Formula & Symmetry & System & Theory & Near-Fermi-level density of states (DOS, window half-width ≈ 0.2 eV) [states/eV per atom] & E_strained − E_unstrained [meV atom⁻¹] & Uniaxial stress (+ tensile, − compressive) [GPa] \\
\hline
Hf2V3Pt & R-3m & -0.75% uniaxial strain along [0001] & OFR2 & 0.814 & 0.844 & -1.820 \\